Simulation summary

Q: What does DFT (r2SCAN) give for a Ga atom (neighbours O at 1.84, 1.84 and 1.90 Å; nearest metal Zn at 3.03 Å; 1.73 Å from the defect) with the most spin in its sphere at an O vacancy (charge +1; the missing O was bonded to 1 Ga and 2 Zn; nearest metals Ga at 1.7 Å, Zn at 2.1 Å, Zn at 2.4 Å, Ga at 3.2 Å and Ga at 3.4 Å) in glassy InGaZnO₄ (remark: a learned potential made the glass; it may ionize in a larger cell; this form is never the stable one in HSE06)?
A: The local s spin magnetization inside the PAW sphere is 0.104 electrons, the l = 1 projected spin population in the atom's PAW augmentation sphere is 0.095 electrons and the d contribution to the atomic spin moment inside the PAW sphere is 0.005 electrons.